r2SCAN predicts that the (1-10) surface plane of Hf3O12SnSr4 (#2) has a surface energy of 1.32 J m-2. r2SCAN gives AlCu3S4 (#121) an incompressibility of 89 GPa. r2SCAN gives CoNiScSn (#216) a net spin moment of 0.49 μB/atom. r2SCAN+rVV10 predicts that As4Ga3Ge (#121) has an elastic shear modulus of 11 GPa and an elastic modulus (E) of 32 GPa. r2SCAN predicts that triclinic NbO3Rb has a net spin moment of 0.00 μB/atom. r2SCAN predicts that trirutile O6V2W has a D_calc of 6.69 g/cc, a decomposition energy ΔEd (compound minus competing phases) of -20 meV per atom and a cohesive energy of the solid of 6.36 eV/atom. Measurements on it find a density of 6560 kg/m³. r2SCAN predicts that Cu3S8Ta2Tl3 (#5) has a cell volume per atom of 25.1 Å^3/atom. HSE06 predicts that NiO3Sn (#148) (remark: without LO-TO splitting) has an ω_max(Γ) of 649 cm^-1. r2SCAN, against HSE06's band edges gives the point defect Cl_i in ν-BDyO3 (remark: 4f levels left out) a donor ionisation energy (EC − ED) of 5.13 eV, an acceptor level position above Ev of 2.14 eV and an ionisation energy of the defect's deepest level with respect to the closer band edge of 2.14 eV. r2SCAN gives MoSi (#198) a D_calc of 7.19 g/cc, a decomposition energy ΔEd (compound minus competing phases) of 107 meV per atom, a cohesive energy of the solid of 5.47 eV/atom and a DOS(EF) of 0.61 per eV per atom. r2SCAN predicts that Hf3NSc (#31) has an incompressibility of 120 GPa. r2SCAN+rVV10 gives GeSe4Sr2 (#40) a net spin moment of 0.00 μB/atom. HSE06 predicts that BaO6PbTi2 (#99) has a ΔEf of -2.78 eV/atom. r2SCAN gives Ti13Co8Al9 (R3m) a ΔEf of -0.50 eV/atom. r2SCAN predicts that ZrNi3Ga2 (P63/mmc) (remark: the magnetic order is undecided) has a maximum on-site magnetic moment of 0.25 μB, a μ_0M_s of 0.00 T, an absolute DOS spin polarization at EF of 0.00 % and a magnetic energy difference ΔE = E_other − EFM (lowest-energy other order) of -2 meV per magnetic atom. r2SCAN gives the (210) surface plane of GaHf2In4 (#127) a surface energy of 1.23 J m-2. r2SCAN gives Ti4BN2 (C2/m) an elastic shear modulus of 132 GPa and an elastic modulus (E) of 322 GPa. r2SCAN gives the (10-12) surface plane of BaO4Sn3 (#190) a surface energy of 0.62 J m-2. r2SCAN predicts that the (10-2) surface of Mg6AgIn3 (P21/m) has a surface energy of 0.71 J m-2. the study of doping limits (r2SCAN, against HSE06's band edges) predicts that B2GeO6Sr (#148) has an E_CBM − E_pin for n-type doping of 1.359 eV and an E_pin(p-type) − E_VBM of 1.57 eV. r2SCAN+rVV10 gives Cu6La6O17 (#12) a D_calc of 6.10 g/cc, a decomposition energy ΔEd (compound minus competing phases) of 92 meV per atom, a cohesive energy of the solid of 5.68 eV/atom and a DOS(EF) of 0.14 per eV per atom. r2SCAN gives Ce7O12 (R-3) an incompressibility of 146 GPa. r2SCAN gives Hf5N5O2 (#12) a ΔEf of -2.35 eV/atom. r2SCAN predicts that chalcopyrite GaLiTe2 has an incompressibility of 30 GPa.